{"formula": "Si(100)-(2×1), with one Cl on each dimer atom", "case": "surface Si atom (bonded to 3 Si, and to O of the adsorbate; 3.1 Å below the adsorbate-free surface's top heavy atom; one of 4 alike) beside reacted RuO4 (split into Ru (on Si) and 4 × O (on Si)), coverage 0.85 per nm²", "xc": "r²SCAN+rVV10", "remark": "other products may be lower", "length of the shortest silicon–silicon bond [Å]": 2.31, "longest Si–Si bond [Å]": 2.37, "Si–O bond length to the adsorbate [Å]": 1.72}